Computed values

One impact of a neutral 25 eV Ar atom on β-Si₃N₄(0001) with 6.0 NH₂ and 6.0 NH per nm², after adding 5.3 HCl per nm² (normal incidence, aimed 0.1 Å from the highest Si atom, on a line passing 1.22 Å from an H 4.1 Å above the top and 0.33 Å from an H 3.1 Å above the top, slab at 0 K) was studied in r²SCAN molecular dynamics (remark: the total energy wasn't well conserved; one trajectory, not a mean), where its peak recoil kinetic energy of any single Si atom in the slab equals 0.38 eV, its peak recoil kinetic energy of any single N atom in the slab equals 10.29 eV, its peak recoil kinetic energy of any single H atom in the slab equals 2.24 eV and its peak recoil kinetic energy of any single Cl atom in the slab equals 3.49 eV.